Mg2Zn3SSe4 in R3m, no. 160, Cd dopant on a Mg site (site 2 of 2), substitution level 1/8 | vdW-DF3-opt2 | substitutional energy 1.51 eV
Ta4Mo2RuCo in R-3m, V substituting for Mo, 1 in 8 | r2SCAN (remark: doubtful) | substitutional energy 0.42 eV
La3Ni4InGa in Cm, no. 8 | SOGGA (remark: doubtful: it includes the strain energy of another functional's geometry) | ΔE_mix vs. C2/m La3Ni4Ga2 and C2/m La3Ni4In2 1.625 meV/atom
Cs2SnBr2Cl2I2 in Fmmm, no. 69 | HSE06 | ΔE_mix vs. I4/mmm Cs2SnBr4I2 and I4/mmm Cs2SnCl4I2 1.879 meV/atom
Hf2TiMoSi2 in P21/m, no. 11 | TASK | electronic density of states near the Fermi level (within about 0.4 eV) 0.544 states/eV per atom
Rh2CoAl3 (101) surface in P4/mmm, no. 123, t_film = 11.1 Å | LDA (VWN) | total magnetic moment per atom 0.00 μB/atom
Zr3ZnIn2 in P4/mmm, no. 123 | OFR2 (remark: doubtful: it includes the strain energy of another functional's geometry) | E_f -0.36 eV per atom
SrIr2In2 (100) surface in P4/nmm, no. 129, t_film = 9.0 Å | PET-MAD-S 1.6 (machine-learned potential) | specific surface energy 0.84 J/m²
TiPt2Al in P4/mmm, no. 123 | EAM (force field) (remark: doubtful: it relaxed to a cell whose proportions differ from the given one's by over 8%) | bulk elastic modulus 180 GPa
Fe9Ge in C2/m, no. 12 | r2SCAN | calculated band-gap energy 0.00 eV
Ti4Fe (100) surface in I4/m, no. 87, t_film = 10.6 Å | HSE06 | work function φ 3.85 eV
Yb4Os7Ge6 in Im-3m, neutral Ge vacancy, 34-atom cell | PBEsol | electronic density of states near the Fermi level (within about 0.4 eV) 2.086 states/eV per atom
HfV2P in Cmcm, no. 63, neutral missing vanadium atom, 24-atom host supercell, chemical potentials taken from the elemental phases | HSE06 (remark: doubtful: it includes the strain energy of another functional's geometry) | formation enthalpy 3.40 eV
WCo5Al4 (110) surface in P4/mmm, no. 123, t_film = 7.8 Å | r2SCAN | electronic density of states near the Fermi level (within about 0.2 eV) 0.695 states/eV per atom
wurtzite-stannite copper zinc germanium sulfide in Pmn21, no. 31, Ir dopant on a Zn site, substitution level 1/4 | PBEsol (remark: doubtful: the moment doesn't fit the electron count, so bands are partly filled on this k-mesh) | net spin magnetisation per cell 0.617 μ_B | maximum atom-resolved spin moment 0.206 μ_B
KTiO6I in P312, no. 149 | r2SCAN | m_e* 0.87 m0